First-principles data

HSE06 ΔSCF on r2SCAN+rVV10 geometries predicts that a C atom (in C9H27N3Sn; bonded to 3 H and N; one of 6 alike) of reacted Sn(iPr)(NMe2)3 (turned into C9H27N3Sn (with H2 from the slab, on O)) on silanol-terminated SiO2 (α-cristobalite, (101) face) with 4.9 single ≡Si–OH sites per nm² (adsorption density 0.61 nm⁻²) (remark: not checked against measurements; other products may be lower) has a core-level C 1s binding-energy shift (relative to C bonded to 3 H and N in gaseous Sn(iPr)(NMe2)3) of 0.88 eV.

RPBE ΔSCF on r2SCAN+rVV10 geometries gives a C atom (bonded to H, N and C, and to Si of the surface) of intact adsorbed pyridine on bare (010) surface of NiSi (space group Pnma, b < a and b < c) (adsorption density 0.89 nm⁻²) (remark: not checked against measurements; the thin slab distorts; the surface is metastable, as it has a lower form) a core-level C 1s binding-energy shift (relative to C bonded to H, N and C in gaseous pyridine, after adding the adsorbate-free surface's work function) of -1.46 eV.

r2SCAN ΔSCF on r2SCAN+rVV10 geometries gives a C atom (bonded to 2 H and 2 C; one of 2 alike) of intact adsorbed BuSH on bare TiN(100) (coverage 0.86 per nm²) (remark: not checked against measurements; the hole is probably overscreened in this small cell) a core-level C 1s binding-energy shift (relative to C bonded to 2 H and 2 C in gaseous BuSH, 1.52 and 1.53 Å from its heavy neighbours, after adding the adsorbate-free surface's work function) of -1.43 eV and a final-state (screening) part of the C 1s shift (relative to C bonded to 2 H and 2 C in gaseous BuSH, 1.52 and 1.53 Å from its heavy neighbours, after adding the adsorbate-free surface's work function) of -1.79 eV.

r2SCAN ΔSCF predicts that an Al substitutional adjacent to a N substitutional in carbon (C) (#227) (charge 0, atom: C with 3 C at 1.50 to 1.51 Å and 1 Al at 1.76 Å, 1.8 Å from the defect) (remark: such values missed their lab check) has a core-level C 1s binding-energy shift (relative to the perfect crystal) of -2.22 eV, an initial-state part of the C 1s shift (relative to the perfect crystal) of -2.36 eV and a final-state (screening) part of the C 1s shift (relative to the perfect crystal) of 0.14 eV.

r2SCAN ΔSCF gives Si-site B adjacent to Si-site P in 4H-silicon carbide (4H polytype, charge 0, on the Si site with 4 C at 1.89 to 1.90 Å and the Si site with 4 C at 1.88 to 1.89 Å, atom: C with 1 P at 1.82 Å, 1 B at 1.84 Å and 2 Si at 1.91 Å, 1.8 Å from the defect) (remark: such values missed their lab check) a core-level C 1s binding-energy shift (relative to the same site in the perfect crystal) of 0.51 eV, a core-level C 1s binding-energy shift (relative to the mean over C's sites in the perfect crystal) of 0.49 eV, an initial-state part of the C 1s shift (relative to the same site in the perfect crystal) of 0.63 eV and a final-state (screening) part of the C 1s shift (relative to the same site in the perfect crystal) of -0.12 eV.

PBEsol ΔSCF on r2SCAN+rVV10 geometries gives a C atom (bonded to 2 N, and to 3 W of the surface) of intact adsorbed 1,3-dimethylimidazol-2-ylidene on clean W(110) (adsorption density 0.88 nm⁻²) (remark: not checked against measurements) a core-level C 1s binding-energy shift (relative to C bonded to 2 N in gaseous IMe, after adding the adsorbate-free surface's work function) of -0.12 eV.

PBEsol ΔSCF on r2SCAN+rVV10 geometries predicts that a C atom (in CH3; bonded to 3 H, and to Si of the surface) of reacted AlMe3 (split into C2H6Al (on Si) and CH3 (on Si)) on bare Si(100), with buckled dimers (p(2×2)) (coverage 0.85 per nm²) (remark: not checked against measurements; other products may be lower) has a core-level C 1s binding-energy shift (relative to C bonded to 3 H and Al in gaseous AlMe3) of -0.64 eV.

r2SCAN ΔSCF on r2SCAN+rVV10 geometries predicts that a C atom (in CH3; bonded to 3 H, and to Ga of the surface) of reacted InMe3 (split into C2H6In (on As) and CH3 (on Ga)) on bare GaAs(110) surface (adsorption density 0.74 nm⁻²) (remark: not checked against measurements; other products may be lower) has a core-level C 1s binding-energy shift (relative to C bonded to 3 H and In in gaseous InMe3) of -1.33 eV, an initial-state part of the C 1s shift (relative to C bonded to 3 H and In in gaseous InMe3) of 0.39 eV and a final-state (screening) part of the C 1s shift (relative to C bonded to 3 H and In in gaseous InMe3) of -1.72 eV.